DFT results

Crystal & Case & Functional & Remark & Result \\
\hline
2L H-MoTe2 (parallel, AbA BcB) & at -2% biaxial strain, sites lettered from the bottom, anions in capitals & rev-vdW-DF2 & not checked against measurements & ΔV (top vacuum − bottom vacuum) -47.0 mV; rigid-layer shear mode frequency 15.5 cm-1; out-of-plane rigid-layer mode frequency 24.2 cm-1; splitting between the two highest valence bands at K 56 meV; difference in mean electrostatic potential at the atomic sites (upper layer minus lower) -43.4 mV \\
AbA/CaC/AcA/CaC-stacked 4-layer WS2 & sites lettered from the bottom, anions in capitals & HSE06-D3(BJ) on r2SCAN+rVV10 geometries & not checked against measurements & ΔV (top vacuum − bottom vacuum) 48.7 mV; 2D polarization Pz (+z upward, normal to the layers) 0.431 pC/m \\